Calculated properties

Q: What does r2SCAN+D3(BJ) give for CuLiS(11-20) surface (P63/mmc, #194) (slab thickness = 5.8 Å)?
A: The CBM depth below vacuum is 3.18 eV.

Q: What does r2SCAN+D3(BJ)-ATM give for ordered Mg0.6Cd0.4O(0 1 0) surface (Immm, #71) (slab thickness = 8.9 Å)?
A: The CBM depth below vacuum is 3.00 eV.

Task: estimate the DFT (PBE) result for the (11-20) surface of MgCd2Te3 (P3m1) (7.0 Å film).
Answer: CBM depth below vacuum 3.69 eV

Q: What does DFT (r2SCAN) give for C3HfSi2(1 1 0) surface (Cmc21, #36) (slab thickness = 9.9 Å)?
A: The CBM depth below vacuum is 2.74 eV.

Task: estimate the r2SCANh result for AuCs2CuO2(0 1 0) surface (C2/m, #12) (slab thickness = 8.7 Å).
Answer: CBM depth below vacuum 1.15 eV

Task: estimate the HSE06@PBE result for a thin film exposing the (100) face of Al2As3Ga (around 8 Å thick, {110} surface in the parent cubic setting, substitutional P on the outermost As sites).
Answer: CBM depth below vacuum 3.90 eV

Q: What does DFT (r2SCAN) give for the (1 0 0) surface plane of Mg2SnO4 (magnesium orthostannate) (Pbam, #55) (slab thickness = 13.0 Å)?
A: The CBM depth below vacuum is 4.45 eV.

Q: What does DFT-LDA give for ordered Cd0.5Hg0.5S0.5Te0.5(11-20) surface (R3m, #160) (slab thickness = 6.6 Å)?
A: The CBM depth below vacuum is 4.34 eV.

Task: estimate the r2SCAN+rVV10 result for a two-dimensional crystal of HfSe2 (hafnium diselenide).
Answer: CBM depth below vacuum 4.93 eV

Q: What does DFT (PBE) give for β-GaInO3(1 0 0) surface (slab thickness = 6.5 Å)?
A: The CBM depth below vacuum is 4.90 eV.

Q: What does DFT (r2SCAN) give for rock-salt silver chloride(0 0 1) surface (slab thickness = 11.2 Å)?
A: The CBM depth below vacuum is 4.20 eV.
Experiment gives AgCl (Fm-3m) an electron affinity of 3 eV.

Q: What does DFT (r2SCAN) give for the (11-20) surface of MgHgTe2 (R3m) (6.9 Å film)?
A: The CBM depth below vacuum is 3.88 eV.

Q: What does PBE0@PBE give for ordered Mg0.5Zn0.5F2(1 0 0) surface (Cmmm, #65) (slab thickness = 13.4 Å)?
A: The CBM depth below vacuum is 3.85 eV.

Task: estimate the PW91 result for a two-dimensional crystal of Br2ClCr.
Answer: CBM depth below vacuum 4.94 eV

Task: estimate the PBE0@PBE result for LiPS3(1 1 0) surface (C2/m, #12) (slab thickness = 16.9 Å).
Answer: CBM depth below vacuum 3.68 eV

Task: estimate the DFT-LDA result for a two-dimensional crystal of tetragonal tin monoxide (3 monolayers).
Answer: CBM depth below vacuum 4.04 eV
In the lab, SnO (P4/nmm) shows an electron affinity of 3.8 eV (printed film about 4 nm thick, UPS).

Q: What does DFT (r2SCAN) give for a two-dimensional crystal of GaSe (gallium selenide)?
A: The CBM depth below vacuum is 3.80 eV.

Task: estimate the DFT (PBEsol) result for ordered Cd0.5Hg0.5S0.5Se0.5(11-20) surface (P3m1, #156) (slab thickness = 6.4 Å).
Answer: CBM depth below vacuum 4.31 eV

Task: estimate the HSE06@PBE result for PbS2Sn(10-10) surface (R-3m, #166) (slab thickness = 5.9 Å).
Answer: CBM depth below vacuum 3.81 eV

Q: What does DFT (PBEsol) give for the (0 1 0) surface plane of RbAlO2 (rubidium aluminate) (Pna21, #33) (slab thickness = 8.0 Å)?
A: The CBM depth below vacuum is 1.85 eV.

Q: What does HSEsol give for a two-dimensional crystal of bulk Janus 3R-MoSSe (1 ML) (remark: doubtful)?
A: The CBM depth below vacuum is 4.23 eV.

Task: estimate the PBE+D3(BJ) result for a two-dimensional crystal of InSbTe3 (R3m, #160) (1 ML) (remark: doubtful).
Answer: CBM depth below vacuum 4.50 eV

Task: estimate the DFT-LDA result for the (0 1 0) surface plane of CdSb (cadmium antimonide) (Pbca, #61) (slab thickness = 4.1 Å).
Answer: CBM depth below vacuum 3.84 eV

Task: estimate the PBE+D3(BJ) result for the (11-20) surface of NaBiS2 (R-3m) (4.1 Å film).
Answer: CBM depth below vacuum 2.35 eV